Fe3WP6O24 (R3) | r2SCAN+U | minimum phosphorus–oxygen bond distance d_min: 1.51 Å | minimum tungsten–oxygen bond distance d_min: 1.89 Å | minimum iron–oxygen bond distance d_min: 1.96 Å
CoTl5Cl8 (I-4m2) | r2SCAN+U+rVV10 | minimum cobalt–chlorine bond distance d_min: 2.18 Å | minimum thallium–chlorine bond distance d_min: 2.96 Å
SnAlCa (P6_3/mmc) | DFT-r2SCAN | minimum aluminum–tin bond distance d_min: 2.74 Å | minimum calcium–aluminum bond distance d_min: 3.03 Å | minimum calcium–tin bond distance d_min: 3.30 Å
Sc3Te4 (R3m) | r2SCAN+rVV10 | minimum scandium–tellurium bond distance d_min: 2.82 Å
C10H10O2S2 (P2_1) | r2SCAN+rVV10 | minimum carbon–hydrogen bond distance d_min: 1.08 Å | C–C nearest-neighbor distance: 1.37 Å | minimum oxygen–sulfur bond distance d_min: 1.45 Å | minimum carbon–sulfur bond distance d_min: 1.73 Å
WCrCa2O6 (P-1) | r2SCAN+U | minimum tungsten–oxygen bond distance d_min: 1.91 Å | minimum chromium–oxygen bond distance d_min: 1.94 Å | minimum calcium–oxygen bond distance d_min: 2.31 Å
TaVW14 (Cmmm) | DFT-r2SCAN | W–W nearest-neighbor distance: 2.73 Å | minimum tantalum–tungsten bond distance d_min: 2.74 Å | minimum vanadium–tungsten bond distance d_min: 2.74 Å
Ga3ZnLa3Ge2 (P-62m) | DFT-r2SCAN | minimum zinc–gallium bond distance d_min: 2.78 Å | minimum gallium–germanium bond distance d_min: 2.91 Å | minimum lanthanum–zinc bond distance d_min: 2.97 Å
Pt2ZrSc2 (P4/mbm) | DFT-r2SCAN | minimum scandium–platinum bond distance d_min: 2.77 Å | minimum zirconium–platinum bond distance d_min: 2.82 Å
RhAgSe4 (P2/m) | DFT-r2SCAN | Se–Se nearest-neighbor distance: 2.43 Å | minimum rhodium–selenium bond distance d_min: 2.48 Å | minimum silver–selenium bond distance d_min: 2.54 Å
Mn2HgCs3Br9 (R3m) | r2SCAN+U+rVV10 | minimum manganese–bromine bond distance d_min: 2.66 Å | minimum mercury–bromine bond distance d_min: 2.77 Å | minimum cesium–bromine bond distance d_min: 3.82 Å
NbRhPd2 (P4/mmm) | DFT-r2SCAN | minimum niobium–rhodium bond distance d_min: 2.72 Å | Pd–Pd nearest-neighbor distance: 2.72 Å